Simulation summary

| Formula | Symmetry | Method | Result |
|---|---|---|---|
| BaMg2NiGa | P4/mmm | r2SCAN meta-GGA | plasma frequency 2.51 eV; Fermi-surface rms average of v_F 4.44 ×10⁵ m/s; λ × ρ_0 38.2 ×10⁻¹⁶ Ω m²; minimum plasma energy ħω_p 2.45 eV; maximum plasma frequency 2.62 eV; electrical resistivity times electron mean free path (ρ·λ) for transport along the best axis 33.3 ×10⁻¹⁶ Ω m² |
| BaMg5Ge2 | Immm | r2SCAN meta-GGA | plasma frequency 1.85 eV; Fermi-surface rms average of v_F 3.60 ×10⁵ m/s; λ × ρ_0 56.7 ×10⁻¹⁶ Ω m²; minimum plasma energy ħω_p 1.53 eV; maximum plasma frequency 2.03 eV; electrical resistivity times electron mean free path (ρ·λ) for transport along the best axis 45.9 ×10⁻¹⁶ Ω m² |
| Ca3Ga2Ge4 | C2/m | r2SCAN meta-GGA | plasma frequency 1.47 eV; Fermi-surface rms average of v_F 4.76 ×10⁵ m/s; λ × ρ_0 121 ×10⁻¹⁶ Ω m²; minimum plasma energy ħω_p 0.62 eV; maximum plasma frequency 2.09 eV; electrical resistivity times electron mean free path (ρ·λ) for transport along the best axis 67.7 ×10⁻¹⁶ Ω m² |
| La4IrCu | P2_1/m | r2SCAN meta-GGA | plasma frequency 2.77 eV; Fermi-surface rms average of v_F 2.73 ×10⁵ m/s; λ × ρ_0 19.1 ×10⁻¹⁶ Ω m²; minimum plasma energy ħω_p 2.32 eV; maximum plasma frequency 3.26 eV; electrical resistivity times electron mean free path (ρ·λ) for transport along the best axis 14.2 ×10⁻¹⁶ Ω m² |
| V3Al | P4/mmm | r2SCAN meta-GGA | plasma frequency 2.73 eV; Fermi-surface rms average of v_F 2.88 ×10⁵ m/s; λ × ρ_0 20.0 ×10⁻¹⁶ Ω m²; minimum plasma energy ħω_p 1.45 eV; maximum plasma frequency 3.18 eV; electrical resistivity times electron mean free path (ρ·λ) for transport along the best axis 14.7 ×10⁻¹⁶ Ω m² |
| Nb2Pd3Pt4 | C2/m | r2SCAN meta-GGA | plasma frequency 3.42 eV; Fermi-surface rms average of v_F 3.69 ×10⁵ m/s; λ × ρ_0 16.4 ×10⁻¹⁶ Ω m²; minimum plasma energy ħω_p 2.83 eV; maximum plasma frequency 3.70 eV; electrical resistivity times electron mean free path (ρ·λ) for transport along the best axis 13.6 ×10⁻¹⁶ Ω m² |
| Ba2Cu3Si5 | Ibam | r2SCAN meta-GGA | plasma frequency 3.26 eV; Fermi-surface rms average of v_F 6.19 ×10⁵ m/s; λ × ρ_0 31.1 ×10⁻¹⁶ Ω m²; minimum plasma energy ħω_p 2.56 eV; maximum plasma frequency 4.07 eV; electrical resistivity times electron mean free path (ρ·λ) for transport along the best axis 20.1 ×10⁻¹⁶ Ω m² |
| MgPt2Ge | Cmcm | r2SCAN meta-GGA | plasma frequency 5.01 eV; Fermi-surface rms average of v_F 8.35 ×10⁵ m/s; λ × ρ_0 16.9 ×10⁻¹⁶ Ω m²; minimum plasma energy ħω_p 3.75 eV; maximum plasma frequency 5.87 eV; electrical resistivity times electron mean free path (ρ·λ) for transport along the best axis 12.0 ×10⁻¹⁶ Ω m² |
| ScMgPdIn | F-43m | r2SCAN meta-GGA | plasma frequency 2.46 eV; Fermi-surface rms average of v_F 3.77 ×10⁵ m/s; λ × ρ_0 32.0 ×10⁻¹⁶ Ω m² |
| Ba2Ag2Al | C2/c | r2SCAN meta-GGA | plasma frequency 2.38 eV; Fermi-surface rms average of v_F 3.32 ×10⁵ m/s; λ × ρ_0 30.9 ×10⁻¹⁶ Ω m²; minimum plasma energy ħω_p 2.17 eV; maximum plasma frequency 2.63 eV; electrical resistivity times electron mean free path (ρ·λ) for transport along the best axis 26.4 ×10⁻¹⁶ Ω m² |
| LaYMn4Si4 | P4/mmm | r2SCAN meta-GGA | plasma frequency 1.61 eV; Fermi-surface rms average of v_F 1.77 ×10⁵ m/s; λ × ρ_0 37.7 ×10⁻¹⁶ Ω m²; minimum plasma energy ħω_p 1.50 eV; maximum plasma frequency 1.66 eV; electrical resistivity times electron mean free path (ρ·λ) for transport along the best axis 34.4 ×10⁻¹⁶ Ω m² |
| Au4GeBi2 | P2_1/m | r2SCAN meta-GGA | plasma frequency 3.98 eV; Fermi-surface rms average of v_F 6.22 ×10⁵ m/s; λ × ρ_0 20.7 ×10⁻¹⁶ Ω m²; minimum plasma energy ħω_p 3.58 eV; maximum plasma frequency 4.25 eV; electrical resistivity times electron mean free path (ρ·λ) for transport along the best axis 18.8 ×10⁻¹⁶ Ω m² |
| Ba2Zn2Si | C2/m | r2SCAN meta-GGA | plasma frequency 2.07 eV; Fermi-surface rms average of v_F 3.11 ×10⁵ m/s; λ × ρ_0 38.7 ×10⁻¹⁶ Ω m²; minimum plasma energy ħω_p 1.40 eV; maximum plasma frequency 2.40 eV; electrical resistivity times electron mean free path (ρ·λ) for transport along the best axis 30.8 ×10⁻¹⁶ Ω m² |
| Ta4CrRu3 | P4/mmm | r2SCAN meta-GGA | plasma frequency 4.15 eV; Fermi-surface rms average of v_F 3.72 ×10⁵ m/s; λ × ρ_0 12.3 ×10⁻¹⁶ Ω m²; minimum plasma energy ħω_p 3.36 eV; maximum plasma frequency 4.49 eV; electrical resistivity times electron mean free path (ρ·λ) for transport along the best axis 10.4 ×10⁻¹⁶ Ω m² |
| Sr3AuGe3 | C2/m | r2SCAN meta-GGA | plasma frequency 2.19 eV; Fermi-surface rms average of v_F 4.06 ×10⁵ m/s; λ × ρ_0 45.0 ×10⁻¹⁶ Ω m²; minimum plasma energy ħω_p 1.00 eV; maximum plasma frequency 3.14 eV; electrical resistivity times electron mean free path (ρ·λ) for transport along the best axis 25.1 ×10⁻¹⁶ Ω m² |
| CrFe2Ni9 | P4/mmm | r2SCAN meta-GGA | plasma frequency 4.00 eV; Fermi-surface rms average of v_F 2.85 ×10⁵ m/s; λ × ρ_0 10.9 ×10⁻¹⁶ Ω m²; minimum plasma energy ħω_p 3.71 eV; maximum plasma frequency 4.14 eV; electrical resistivity times electron mean free path (ρ·λ) for transport along the best axis 10.2 ×10⁻¹⁶ Ω m² |
| Ag2GaGeS4 | I-4 | r2SCAN meta-GGA | plasma frequency 1.02 eV; Fermi-surface rms average of v_F 1.80 ×10⁵ m/s; λ × ρ_0 107 ×10⁻¹⁶ Ω m²; minimum plasma energy ħω_p 0.92 eV; maximum plasma frequency 1.07 eV; electrical resistivity times electron mean free path (ρ·λ) for transport along the best axis 95.8 ×10⁻¹⁶ Ω m² |
| La2Ni5Ga4 | Fmmm | r2SCAN meta-GGA | plasma frequency 3.19 eV; Fermi-surface rms average of v_F 3.23 ×10⁵ m/s; λ × ρ_0 16.7 ×10⁻¹⁶ Ω m²; minimum plasma energy ħω_p 2.75 eV; maximum plasma frequency 3.61 eV; electrical resistivity times electron mean free path (ρ·λ) for transport along the best axis 14.2 ×10⁻¹⁶ Ω m² |
| BaCuAgSb2 | P4/nmm | r²SCAN+rVV10 | plasma frequency 4.20 eV; Fermi-surface rms average of v_F 6.96 ×10⁵ m/s; λ × ρ_0 21.2 ×10⁻¹⁶ Ω m²; minimum plasma energy ħω_p 2.33 eV; maximum plasma frequency 4.87 eV; electrical resistivity times electron mean free path (ρ·λ) for transport along the best axis 16.0 ×10⁻¹⁶ Ω m² |
| LaY3Mg2 | P4/mmm | r2SCAN meta-GGA | plasma frequency 2.99 eV; Fermi-surface rms average of v_F 3.25 ×10⁵ m/s; λ × ρ_0 19.2 ×10⁻¹⁶ Ω m²; minimum plasma energy ħω_p 2.36 eV; maximum plasma frequency 3.25 eV; electrical resistivity times electron mean free path (ρ·λ) for transport along the best axis 16.6 ×10⁻¹⁶ Ω m² |
| SrLaCo2Si2 | P4mm | r2SCAN meta-GGA | plasma frequency 2.04 eV; Fermi-surface rms average of v_F 2.40 ×10⁵ m/s; λ × ρ_0 30.4 ×10⁻¹⁶ Ω m²; minimum plasma energy ħω_p 1.87 eV; maximum plasma frequency 2.11 eV; electrical resistivity times electron mean free path (ρ·λ) for transport along the best axis 28.0 ×10⁻¹⁶ Ω m² |
| Y2CoRh | P4/mmm | r2SCAN meta-GGA | plasma frequency 1.90 eV; Fermi-surface rms average of v_F 4.00 ×10⁵ m/s; λ × ρ_0 60.6 ×10⁻¹⁶ Ω m²; minimum plasma energy ħω_p 1.55 eV; maximum plasma frequency 2.44 eV; electrical resistivity times electron mean free path (ρ·λ) for transport along the best axis 39.0 ×10⁻¹⁶ Ω m² |
| Ti2MnB2 | P4/mbm | r2SCAN meta-GGA | plasma frequency 3.31 eV; Fermi-surface rms average of v_F 4.16 ×10⁵ m/s; λ × ρ_0 19.3 ×10⁻¹⁶ Ω m²; minimum plasma energy ħω_p 2.52 eV; maximum plasma frequency 4.48 eV; electrical resistivity times electron mean free path (ρ·λ) for transport along the best axis 10.5 ×10⁻¹⁶ Ω m² |
| RhGeSb | P2_1/c | r2SCAN meta-GGA | plasma frequency 3.78 eV; Fermi-surface rms average of v_F 4.84 ×10⁵ m/s; λ × ρ_0 18.1 ×10⁻¹⁶ Ω m²; minimum plasma energy ħω_p 3.08 eV; maximum plasma frequency 4.45 eV; electrical resistivity times electron mean free path (ρ·λ) for transport along the best axis 13.6 ×10⁻¹⁶ Ω m² |